Calculated properties

Compound, Symmetry, Theory, Result
RhPt₂Zn, No. 123, HSE06 hybrid DFT, elastic Debye temperature 313.9 K
FrRbSeS₃, No. 8, DFT (PBEsol), density 4.388 g/cm³; mean distance to the nearest neighbour 2.559 Å; lattice constant a 8.071 Å; lattice constant b 4.561 Å; lattice constant c 10.03 Å; β of the conventional cell 97.33 °